Calculations on Co2FeCrN4 (Cm) ((001) biaxial strain, ε = -1%) with PBEsol yield an electronic density of states near the Fermi level (within about 0.2 eV) of 0.705 states/eV per atom, a strain energy Es of 1.518 meV per atom and a mean in-plane stress σ∥ (positive = tensile) of -2.437 GPa. Calculations on VCaSrO4 (I4mm) with PBE yield an electronic density of states near the Fermi level (within about 0.2 eV) of 0.306 states/eV per atom, a spin polarization near the Fermi level of 83.42 % and a highest spin magnetic moment among all atomic sites of 0.767 μB.